Computed values

With PET-MAD-S 1.6 (machine-learned potential), we obtain for hexagonal Ba2Ag8ZnHg (#187) (remark: without LO-TO splitting) a top optical phonon of 185 cm⁻¹.
Calculations on monoclinic ZrZn5 (#10) with r²SCAN+D3(BJ)-ATM yield a density of states within about 0.4 eV of the Fermi level of 0.359 states/eV per atom.
With PET-OMAD-S+D3(BJ) (machine-learned potential), we obtain for tetragonal BeZn2CdTe4 (#111) a volume of 26.8 Å³ per atom.
With r2SCAN meta-GGA, we obtain for monoclinic Ta2S5 (#12) (remark: doubtful: the gap is so narrow that the bands may be crossed or inverted) a calculated band gap of 0.07 eV.
Calculations on tetragonal Pt2NiAl (#123) with r²SCAN+rVV10 yield an energy of formation of -0.68 eV per atom.
Calculations on trigonal Ga5AlN6 (#156) with RPA@r²SCAN yield an energy of formation of -0.79 eV per atom.
With r2SCAN meta-GGA, we obtain for K2CuAuO4 (Amm2) a lowest optical phonon at the zone centre (negative if imaginary) of 83.75 cm⁻¹.
With rev-vdW-DF2, we obtain for tetragonal ScNbMn2 (#123) a volume of 14.9 Å³ per atom.
With MACE-MPA-0 (machine-learned potential), we obtain for monoclinic HfPd (#11) a volume of 18.7 Å³ per atom.
Calculations on monoclinic NaAlSe2 (#5) (+2.4% uniaxial deformation along [010]) with SCAN yield a calculated band gap of 3.22 eV.
With r²SCANh, we obtain for orthorhombic ScAl2N3 (#71) a calculated smallest direct gap of 3.461 eV.
Calculations on Au2ScF5 (Immm) (at 6 GPa) with HSE06 hybrid DFT yield a volume of 14.0 Å³ per atom.
With TASK, we obtain for triclinic BiSb3P4O4 (#1) a hole mass (harmonic mean over directions) of 0.339 m_e.
Calculations on hexagonal Ti6Ga2C (#189) with MACE-MPA-0 (machine-learned potential) yield a volume of 14.6 Å³ per atom.
With PET-MAD-S 1.6 (machine-learned potential), we obtain for chalcopyrite CuTlTe2 ((001) biaxial strain, ε = -1%) a volume of 31.1 Å³ per atom.
Calculations on monoclinic PoTeCl2 (#12) with PET-MAD-S 1.6+D3(BJ) (machine-learned potential) yield a bulk modulus of 23 GPa.